First-principles data

Crystal, Symmetry, Case, Method, Result
ZrCd2, I4/mmm, "+3% biaxial strain in the (001) plane, other dimensions held", DFT (PBEsol), mean nearest-neighbor separation 3.084 Å; shortest Zr–neighbor distance in the first coordination shell 3.109 Å; maximum distance from Zr to its first-shell neighbors 3.212 Å
Sn3Bi2, "P-3m1, No. 164", on the lattice of Pb3Bi2, DFT (PBE), mean nearest-neighbor separation 3.278 Å; average distance from the Sn site to its first coordination shell 3.338 Å